First-principles data

compound, system, theory, remark, result
oxygen interstitial close to the amorphous HfO2/amorphous InGaZnO4 interface, "0.8 Å into the amorphous InGaZnO4 from interface 2, bonded to 1 Hf + 1 In + 1 O at charge +1, bonded to 1 Ga + 2 Hf at charge -2", hybrid DFT (HSE06), one site in one model; one charge is only metastable; the glass itself may hold the carrier; includes a wider rearrangement of the stack; not converged with the cell's size; this method missed its lab check, transition level above valence band of amorphous InGaZnO4 (0/-2) 2.65 eV; transition level below conduction band of amorphous InGaZnO4 (0/-2) -0.03 eV; transition level above valence band of amorphous HfO2 (0/-2) 2.12 eV; transition level below conduction band of amorphous HfO2 (0/-2) 3.44 eV
amorphous In-Zn oxide (In:Zn = 2:1), "O atom (bonded to 4 In; 3.15 Å from the defect) at an O vacancy (charge 0; the missing O was bonded to 3 In; nearest metals In at 1.7 Å, In at 2.1 Å, In at 3.4 Å, In at 3.6 Å and In at 3.8 Å)", DFT (r2SCAN), not checked against measurements; a learned potential made the glass; it may ionize in a larger cell; with the core hole its sign may differ, initial-state O 1s binding-energy shift (relative to its element's mean in the defect-free film) 0.06 eV; initial-state O 1s binding-energy shift (relative to the same atom without the defect) -0.25 eV
gas-phase dissociation Mo(CO)5(thf)⁻ (in loosely held pieces) → Mo(CO)5⁻ + THF, thf: tetrahydrofuran, ωB97M-V//ωB97X-D3(BJ), not checked against measurements, dissociation energy at 0 K 0.26 eV
amorphous Al2O3 surface with F at an areal density of 7.2 atoms/nm², "Si atom (in Cl2HSi; bonded to H and 2 Cl, and to O of the surface) of reacted SiHCl3 (split into Cl2HSi (on O) and Cl (on Al)), surface coverage 0.90 nm⁻²", r²SCAN ΔSCF on r²SCAN+rVV10 geometries, "its lab check passed, but had no case like this; one small patch, and a learned potential made the glass; the surface is metastable, as it has a lower form; other products may be lower", "core-level Si 2p3/2 binding energy (from the vacuum level of the adsorbate-free surface, calibrated to one measured line) 109.09 eV"
Br-doped 2H-WSe2 (P63/mmc) with 1.56% of Se sites substituted (5.0×10²⁰ cm⁻³), "bulk layered structure, periodically repeated neutral impurities, r2SCAN+rVV10 lattice of the pure host, spin-orbit coupling not included", LAK on r²SCAN+rVV10 geometries, the same calculation in HSE06 missed its lab check, optical effective mass along c (undoped host with as many electrons in rigid bands) 0.521 m_e; optical effective mass perpendicular to c (undoped host with as many electrons in rigid bands) 0.577 m_e
reaction Ru(dmbd)(CO)3* → Ru(dmbd)(CO)2* + CO* on Al-terminated RuAl(100) precovered with 16.1 H per nm², "1.61 nm² cell, dmbd: 2,3-dimethylbutadiene", RPBE//rev-vdW-DF2, "the barrier may be too high, as the path starts above the reactants' lowest state; the saddle has no imaginary mode on a rigid slab", "activation barrier from the adsorbed reactant 0.77 eV; energy of the transition state relative to the gas-phase reactant 0.55 eV; energy of the transition state less that on the clean surface, both relative to the gas -0.55 eV"
"cleavage by HF with H3PO4 of the Si–O bond of Si(NH2)(OH)2–OSiH3, a silicon oxynitride cluster, in aqueous medium", "with 3 extra waters treated explicitly, 1 mol L⁻¹ preassembled etchant, via an associative path other than the lowest path identified", LC-ωPBE-D3(BJ)/SMD//B3LYP-D4, this method missed its lab check, Gibbs energy barrier at 25 °C (largest rise from the reactants or any minimum reached first) 64.2 kJ/mol
"germanium-doped diamond (Fd-3m, 3.12% of C sites substituted, 5.5×10²¹ cm⁻³)", "periodic dopants in the neutral charge state, lattice vectors of the r2SCAN-relaxed undoped host, spin-orbit effects omitted", DFT (r2SCAN), not checked against measurements, "dopant scattering potential for electrons (rms matrix element times cell volume, between states 1.25 Å⁻¹ apart and 0.34 eV from the band edge) 23 eV Å³"
Mo(PF3)6* → Mo(PF3)5* + PF3* on tetragonal MoSi2(112) (Si-terminated) with 2.4 H/nm² preadsorbed, surface cell area 1.65 nm², r²SCAN+rVV10//rev-vdW-DF2, the same calculation in rev-vdW-DF2 missed its lab check on clean surfaces' barriers, "activation barrier from the adsorbed reactant 1.40 eV; energy of the transition state relative to the gas-phase reactant 0.72 eV; energy of the transition state less that on the clean surface, both relative to the gas -0.11 eV"
HCO(ad) on a Mo(321) slab preloaded with 1.8 acac ligands per nm², "1.67 nm² cell, acac: acetylacetonate", rev-vdW-DF2, the layer has a lower arrangement that the search missed, shortest bond from adsorbate C to surface Mo 2.12 Å; shortest bond from adsorbate O to surface Mo 2.06 Å; C-H bond length within the adsorbate 1.11 Å; C-O bond length within the adsorbate 1.44 Å
amorphous Ga-Zn-O with Ga:Zn = 5:1, "O atom (bonded to 3 Ga; 2.30 Å from the defect) at interstitial H (charge +1; as a hydroxyl; nearest metals Ga at 2.3 Å, Ga at 2.3 Å, Ga at 2.5 Å, Ga at 3.3 Å and Ga at 3.3 Å)", DFT (r2SCAN), such values missed their lab check; a learned potential made the glass, quadrupole coupling C_Q of ¹⁷O 5.11 MHz; field-gradient asymmetry η 0.39
"bare, unpassivated (100) TiN", "surface Ti atom (bonded to 5 N, and to F of the adsorbate; level with the adsorbate-free surface's top heavy atom; one of 4 alike) beside the adsorbed product of the step WF6 → WF5* + F*, surface coverage 0.86 nm⁻²", r²SCAN ΔSCF on r²SCAN+rVV10 geometries, "its lab check passed, but had no case like this; the program warned about the relaxation's electronic state; its calibration, in a metal, may not carry over; the product may have lower forms", "core-level Ti 2p3/2 binding energy (from the Fermi level, calibrated to one measured line) 454.93 eV"
amorphous In-Zn-O with In:Zn = 1:2, "O atom (bonded to 2 In and 1 Zn at 1.93 to 2.10 Å), melt-quench model no. 4, without defects", HSE06 on r²SCAN geometries, such values missed their lab check; a learned potential made the glass, quadrupole coupling C_Q of ¹⁷O 3.28 MHz
Al0.25Ga0.75N(0001) with an overlayer of Al2O3, N atom (bonded to 2 Al at 1.89 to 2.15 Å and 2 Ga at 1.94 to 1.96 Å; 3.2 Å from the defect's centre; 0.8 Å into the Al0.25Ga0.75N from the interface at the N face (000-1) of Al0.25Ga0.75N) at an N dangling bond (backed by three Al) (charge 0; spin moment 1 μB; 1.3 Å into the Al0.25Ga0.75N from the interface at the N face (000-1) of Al0.25Ga0.75N) in a stack, PBEsol ΔSCF on HSE06 geometries, atoms' shifts narrowly missed their lab check; one small model of the interface; the glass has partly ordered, initial-state part of the N 1s shift (relative to the mean line inside the Al0.25Ga0.75N without the defect) -0.43 eV; final-state (screening) part of the N 1s shift (relative to the mean line inside the Al0.25Ga0.75N without the defect) 0.02 eV
a-InGaZnO4 (cooling rate 270 K/ps), "Zn atom (with a share of the trapped electrons; neighbours O at 2.01, 2.02 and 2.26 Å; nearest metal Zn at 2.84 Å; 1.58 Å from the defect) at an O vacancy with one H 2.3 Å away (charge -1; as H on metal; the missing O was bonded to 2 In and 2 Zn; the metals nearest to the vacant site are Zn at 1.6 Å, In at 1.8 Å, Zn at 1.9 Å, In at 2.3 Å and Ga at 3.4 Å)", DFT (r2SCAN), "not checked against measurements; a learned potential made the glass; it may ionize in a larger cell; metals trap two of the electrons, and in HSE06 such forms are almost never as stable as charge +1; without the cell's charged background, about 0.2 eV higher per unit of positive charge; with the core hole its sign may differ", initial-state Zn 1s binding-energy shift (relative to its element's mean in the defect-free film) 0.78 eV; initial-state Zn 1s binding-energy shift (relative to the same atom without the defect) 0.77 eV
diamond (C), "substitutional Se, charge state +1, 1 unpaired electron, free-carrier scattering neglected, defect concentration 1 × 10²⁰ cm⁻³", r²SCAN + T-matrix and Boltzmann transport, this method missed its lab check on dopants that give free carriers; leaves out scattering by the defect's spin or reorientation, reduction of the lattice thermal conductivity at 300 K 84 %; added thermal resistivity at 300 K 2.2 m K/kW